Computed values

## m-hafnium(IV) oxide, Sn–Sr complex (Sn_Hf–Sr_Hf), charge -1, spin 1/2, about C1 symmetry, nucleus: Sr with 7 O at 2.27 to 2.52 Å, part of the defect, 4.45 Å from the atom with the most spin
PBEsol on HSE06 geometries results
remark: this charge is never the stable one; the sign means little, as η is near 1
CQ(⁸⁷Sr): 77.8 MHz

## tetragonal SrTiO3 (I4/mcm), Mg on Ti's site next to a vacancy of O, charge +1, spin 1/2, on the O site with 4 Sr and 2 Ti at a mean 2.49 Å, about C1 symmetry, nucleus: Sr with 11 O at 2.60 to 2.84 Å, 2.6 Å from the atom with the most spin
DFT-HSE06 results
remark: this charge is never the stable one; some of the distortion may be the host's own
CQ(⁸⁷Sr): -28.8 MHz
asymmetry of the EFG tensor: 0.48
net spin within the atom's Voronoi cell: -0.005 electrons
net s-electron spin within the atom's projector augmented-wave sphere: -0.004 electrons
d-orbital spin population in the atom's PAW sphere: -0.003 electrons

## monoclinic ZrO2 (P21/c), Sr on Zr's site next to Ta on Zr's site, charge 0, spin 1/2, about C1 symmetry, nucleus: Sr with 7 O at 2.33 to 2.47 Å, part of the defect, 2.38 Å from the atom with the most spin
DFT-HSE06 results
remark: this charge is never the stable one; the sign means little, as η is near 1
CQ(⁸⁷Sr): 64.5 MHz
asymmetry of the EFG tensor: 0.99